## hexagonal La2O3 [P-3m1], Al on La's site next to Zr on La's site, charge 0, spin 1/2, about Cs symmetry, nucleus: O with 1 Al at 1.84 Å, 1 Zr at 2.20 Å and 2 La at 2.49 Å, 2.2 Å from the atom with the most spin
DD-PBE0 on HSE06 geometries results
remark: this charge is never the stable one
¹⁷O isotropic hyperfine coupling constant: -8.33 MHz
¹⁷O dipolar hyperfine coupling T (A∥ = a_iso + 2T): -1.23 MHz
¹⁷O quadrupole coupling constant: -0.99 MHz
atomic spin population (Voronoi partitioning): 0.020 electrons

## alpha-Al2O3 [R-3c], Ga on Al's site next to Y on Al's site, charge -1, spin 1/2, about C1 symmetry, nucleus: O with 2 Al at 1.74 to 1.83 Å, 1 Ga at 2.04 Å and 1 Y at 2.20 Å, 2.04 Å from the atom with the most spin
HSE06 results
remark: this charge is never the stable one
¹⁷O isotropic hyperfine coupling constant: -171 MHz
¹⁷O dipolar hyperfine coupling T (A∥ = a_iso + 2T): -19.4 MHz
¹⁷O quadrupole coupling constant: 2.45 MHz
EFG asymmetry parameter η: 0.23
atomic spin population (Voronoi partitioning): 0.131 electrons
integrated s spin density inside the atomic PAW sphere: 0.019 electrons

## monoclinic hafnium oxide, pair made of a La-on-Hf substitution and a La-on-Hf substitution (La_Hf–La_Hf), charge -1, spin 1/2, about C1 symmetry, nucleus: O with 3 Hf at 2.05 to 2.17 Å, 2.8 Å from the atom with the most spin
PBEsol on HSE06 geometries results
remark: this charge is never the stable one
¹⁷O isotropic hyperfine coupling constant: -5.80 MHz
¹⁷O dipolar hyperfine coupling T (A∥ = a_iso + 2T): -7.94 MHz
¹⁷O quadrupole coupling constant: 1.10 MHz
atomic spin population (Voronoi partitioning): 0.050 electrons

## ordered Hf0.5Zr0.5O2 [Pc, no. 7], pair made of a Ga-on-Hf substitution and a W-on-Hf substitution (Ga_Hf–W_Hf), polar orthorhombic phase, Hf and Zr in alternate (001) planes, charge 0, spin 1/2, about C1 symmetry, nucleus: O with 1 W at 1.94 Å, 1 Hf at 2.22 Å and 1 Zr at 2.22 Å, 1.94 Å from the atom with the most spin
r2SCAN on HSE06 geometries results
remark: in a test radical the isotropic part was over 25% off the all-electron value
¹⁷O isotropic hyperfine coupling constant: -4.96 MHz
¹⁷O dipolar hyperfine coupling T (A∥ = a_iso + 2T): -8.63 MHz

## monoclinic ZrO2 [P21/c], Rh on Zr's site, charge 0, spin 1/2, about C1 symmetry, nucleus: O with 1 Rh at 1.90 Å and 2 Zr at 2.10 to 2.19 Å, 1.9 Å from the atom with the most spin
HSE06 results
¹⁷O isotropic hyperfine coupling constant: -12.0 MHz
¹⁷O dipolar hyperfine coupling T (A∥ = a_iso + 2T): -22.8 MHz
¹⁷O quadrupole coupling constant: -5.43 MHz
EFG asymmetry parameter η: 0.54
atomic spin population (Voronoi partitioning): 0.132 electrons
integrated s spin density inside the atomic PAW sphere: 0.002 electrons

## beta-gallium oxide [C2/m, no. 12], pair made of a Zn-on-Ga substitution and a Zn-on-Ga substitution (Zn_Ga–Zn_Ga), charge -1, spin 1/2, on the Ga site with 4 O at a mean 1.84 Å and the Ga site with 4 O at a mean 1.84 Å, about Cs symmetry, nucleus: O with 3 Ga at 1.85 to 1.99 Å, 2.55 Å from the atom with the most spin
r2SCAN on HSE06 geometries results
remark: in a test radical the isotropic part was over 25% off the all-electron value
¹⁷O isotropic hyperfine coupling constant: -29.6 MHz
¹⁷O dipolar hyperfine coupling T (A∥ = a_iso + 2T): -20.4 MHz